Within DFT-PBEsol, Gd₂MnFe₂ in Immm, No. 71 (at 5 GPa) is found to have a volume per atom of 16.3 A^3/atom. Within PET-OMat-S (machine-learned potential), BaRh₂Cd in R3̄m, No. 166 is found to have a volume per atom of 26.5 A^3/atom. BiAsSe in C2/m was studied in r²SCAN+D3(BJ), where its volume per atom equals 27.5 A^3/atom. In₂BiSbS₂ in Cm, No. 8 (-3% uniaxial strain along [010]) was studied in SevenNet-0+D3(BJ) (machine-learned potential), where its volume per atom equals 27.1 A^3/atom. Ga5N4As in Imm2 was studied in DFT-r2SCAN, where its volume per atom equals 13.2 A^3/atom. Within DFT-r2SCAN, Ti₃Ir₂NiGa₃ in P6̄2m, No. 189 is found to have a volume per atom of 14.5 A^3/atom. Within DFT (LDA), rhombohedral BiAlO₃ is found to have a volume per atom of 10.6 A^3/atom. BaPtSnGe₂ in Fmm2, No. 42 was studied in DFT-r2SCAN, where its volume per atom equals 23.5 A^3/atom.